At the r²SCAN+D3(BJ) level, gamma-H4NBr in P4/nmm (+0.75% uniaxial strain parallel to [100]) shows a lowest Γ-point phonon frequency excluding acoustic modes (imaginary reported as negative) of 72.93 cm^-1.

At the r²SCAN+D3(BJ) level, Ta3MoO6 in R3 (using the V3MoO6 cell parameters) shows a calculated band-gap energy of 0.0 eV.

According to r2SCAN, ZnIn2O2Se2 in C2 has an average volume per atom of 22 Å³ per atom.

At the r²SCAN+D3(BJ) level, TaF4 in I4/mmm shows a lowest Γ-point phonon frequency excluding acoustic modes (imaginary reported as negative) of 89.83 cm^-1.